First-principles data

amorphous La2Si2O7, reaction Si-O + H2 → Si-H + H-O of one molecule with one Si-O bond, at one 1.61 Å bond picked as typical, with the attacked Si bonded to 4 O, and the leaving O to 1 Si and 2 La at angles of 95° and 139° to the bond / r²SCAN+rVV10 (remark: this method missed its lab check on reaction energies; a learned potential made the glass; other bonds change too; the search is unsure in glasses with a metal; the attacked bond doesn't fully break) / Gibbs free energy of reaction at 25 °C with each gas at 1 bar: 2.05 eV / Gibbs free energy of reaction at 400 °C with each gas at 1 bar: 2.56 eV / Gibbs free energy of reaction at 900 °C with each gas at 1 bar: 3.24 eV